{"compound": "cubic RhSi(100)/cubic NbC(100) interface", "method": "r²SCAN+rVV10", "work of separation [J/m²]": 2.60, "shortest distance across the interface [Å]": 2.07, "contact potential difference [eV]": 0.979}
{"compound": "cubic PbS(111)/hexagonal Li3P(0001) interface", "method": "r²SCAN+rVV10", "work of separation [J/m²]": 0.938, "shortest distance across the interface [Å]": 2.38, "interface dipole (ID) [eV]": 0.822}
{"compound": "InAs/InAs0.8125Sb0.1875 heterostructure on InAs(001)", "method": "HSE06+SOC", "conduction band lineup (second layer measured from the first layer) [eV]": 0.0529, "valence band lineup (first layer measured from the second layer) [eV]": -0.241, "calculated bandgap of the first layer [eV]": 0.300, "calculated bandgap of the second layer [eV]": 0.112}
{"compound": "tetragonal Mo3B2(100)/monoclinic MgV2O6(001) interface", "method": "r²SCAN+rVV10", "shortest distance across the interface [Å]": 1.95, "interface dipole (ID) [eV]": -0.202}
{"compound": "hexagonal Zr(0001)/rhombohedral NaLuS2(10-14) interface", "method": "r²SCAN+rVV10", "remark": "this method failed a lab check: work of separation", "work of separation [J/m²]": 1.38}
{"compound": "trigonal CaZn2As2(0001)/rhombohedral Sb2Te3(0001) junction", "method": "r²SCAN+rVV10 with HSE06 band edges", "valence band lineup (film measured from the substrate) [eV]": 0.528, "conduction band lineup (film measured from the substrate) [eV]": 1.53}
{"compound": "2D heterostructure HfSeS/BiTeCl", "method": "r²SCAN+rVV10", "binding energy between the layers [meV/Å^2]": 10.6, "interfacial distance [Å]": 3.26, "interfacial dipole shift [eV]": 0.0281}
{"compound": "cubic Pd3Sn(100)/cubic KMnF3(100) interface", "method": "r²SCAN+rVV10", "remark": "this method failed a lab check: work of separation", "work of separation [J/m²]": 1.05}
{"compound": "rhombohedral Ga2O3(01-12)/rhombohedral Al2O3(01-12) interface, lattice match 2", "method": "r²SCAN+rVV10", "work of separation [J/m²]": 4.04, "shortest distance across the interface [Å]": 1.86, "interface dipole (ID) [eV]": 0.201}
{"compound": "cubic Cu(111) contact on tetragonal CdZnTe2(100) [zincblende (110)]", "method": "r²SCAN+rVV10 with HSE06 band edges", "remark": "this method failed a lab check: a barrier's change between two metals on one substrate", "Schottky barrier to the conduction band [eV]": 0.595, "Schottky barrier to the valence band [eV]": 0.935}
{"compound": "In0.125Al0.875N/Al0.875Ga0.125N on AlN(0001)", "method": "HSE06+SOC", "conduction band lineup (second layer measured from the first layer) [eV]": 0.609, "calculated bandgap of the first layer [eV]": 4.46, "calculated bandgap of the second layer [eV]": 5.33}
{"compound": "2D heterostructure HfSSe/PtSeTe", "method": "r²SCAN+rVV10 with HSE06 band edges", "remark": "unreliable, as it has next to no gap; this method failed a lab check: barrier for holes", "valence band lineup (bottom layer measured from the top layer) [eV]": 1.24}
{"compound": "cubic MgIn2S4(100)/trigonal BaSb2O6(10-12) junction", "method": "r²SCAN+rVV10 with HSE06 band edges", "valence band lineup (film measured from the substrate) [eV]": 2.58, "conduction band lineup (film measured from the substrate) [eV]": 0.439}
{"compound": "Ni(001)/fluorite-type CdF2(111)", "method": "r²SCAN+rVV10 with HSE06 band edges", "Schottky barrier to the conduction band [eV]": 0.505}
{"compound": "orthorhombic AuSn4(001) contact on trigonal Pr2O3(0001)", "method": "r²SCAN+rVV10 with HSE06 band edges", "remark": "this method failed a lab check: a barrier's change between two metals on one substrate; 4f levels left out", "Schottky barrier to the conduction band [eV]": 2.43, "Schottky barrier to the valence band [eV]": 2.76}
{"compound": "P42/mnm TiO2(110) on R-3m YOF(0001)", "method": "r²SCAN+rVV10 with HSE06 band edges", "valence band lineup (film measured from the substrate) [eV]": -0.0794, "conduction band lineup (film measured from the substrate) [eV]": -3.36}
{"compound": "Al2Nb5C3", "space_group": "R-3m", "method": "r²SCAN", "V/N [A^3/atom]": 13.9}
{"compound": "cubic Al(110)/tetragonal SrAu2O4(110) interface", "method": "r²SCAN+rVV10", "remark": "this method failed a lab check: work of separation", "work of separation [J/m²]": 5.01}
{"compound": "2D heterostructure PbBi2Te4/SnSe2", "method": "HSE06 with r²SCAN's spin-orbit shift", "calculated bandgap of the bottom layer [eV]": 1.45}
{"compound": "trigonal MgCl2(0001)/orthorhombic PdF4(110) interface, lattice match 2", "method": "r²SCAN+rVV10", "work of separation [J/m²]": 0.163, "shortest distance across the interface [Å]": 2.80, "interface dipole (ID) [eV]": -0.820}
{"compound": "orthorhombic Cu3Al(001)/rhombohedral NaYS2(0001) interface", "method": "r²SCAN+rVV10", "remark": "this method failed a lab check: work of separation", "work of separation [J/m²]": 0.401}
{"compound": "orthorhombic MoO3(100)/hexagonal MoTe2(0001) interface", "method": "r²SCAN+rVV10", "work of separation [J/m²]": 0.215, "shortest distance across the interface [Å]": 3.25, "interface dipole (ID) [eV]": 1.23}
{"compound": "cubic TiN(100) contact on tetragonal LaOF(101), lattice match 2", "method": "r²SCAN+rVV10 with HSE06 band edges", "remark": "this method failed a lab check: a barrier's change between two metals on one substrate", "Schottky barrier to the conduction band [eV]": 2.03, "Schottky barrier to the valence band [eV]": 4.37}
{"compound": "Ag(111)/litharge-type SnO(001)", "method": "r²SCAN+rVV10", "film–substrate separation [Å]": 2.55}
{"compound": "I4/mmm BaO2(001) on Fd-3m MgAl2O4(100)", "method": "r²SCAN+rVV10", "shortest distance across the interface [Å]": 1.83}
{"compound": "tetragonal CoPt(001) contact on orthorhombic LaFeO3(100)", "method": "r²SCAN+rVV10 with HSE06 band edges", "remark": "this method failed a lab check: a barrier's change between two metals on one substrate", "Schottky barrier to the conduction band [eV]": 1.19, "Schottky barrier to the valence band [eV]": 2.46}
{"compound": "cubic Al(111)/rhombohedral RbHoO2(10-14) interface", "method": "r²SCAN+rVV10", "remark": "this method failed a lab check: work of separation", "work of separation [J/m²]": 0.863}
{"compound": "Cr(110)/Sr-terminated orthorhombic perovskite-type SrHfO3(101)", "method": "r²SCAN+rVV10", "remark": "this method failed a lab check: a work of adhesion's change between two substrates", "work of separation [J/m²]": 1.75, "interfacial work of adhesion (bounded above by 2γ of the metal) [J/m²]": 1.75, "contact angle [degrees]": 116}
{"compound": "R32 Ni3S2(10-11) on P4/nmm AgLaOS(102)", "method": "r²SCAN+rVV10 with HSE06 band edges", "remark": "this method failed a lab check: a barrier's change between two metals on one substrate", "Schottky barrier to the conduction band [eV]": 1.18, "Schottky barrier to the valence band [eV]": 1.21}
{"compound": "Pd2SrSi2", "space_group": "I4/mmm", "method": "r²SCAN", "ΔHf [eV per atom]": -0.76}
{"compound": "Hf3C2S", "space_group": "P63/mmc", "method": "r²SCAN", "G-modulus [GPa]": 145, "modulus of elasticity in tension [GPa]": 349}
{"compound": "Pmmm KAuO2(010) on Imma Zn2SnO4(001) [spinel (100)]", "method": "r²SCAN+rVV10 with HSE06 band edges", "valence band lineup (film measured from the substrate) [eV]": -1.29, "conduction band lineup (film measured from the substrate) [eV]": -1.20}